PtIn2Bi2Se2 (space group C2/m) was studied in r2SCAN+rVV10, where its small-sphere absorption in water over the 400–700 nm range equals 12 μm²/μm³ and its small-sphere absorption in water over the 700–1350 nm range equals 5.3 μm²/μm³.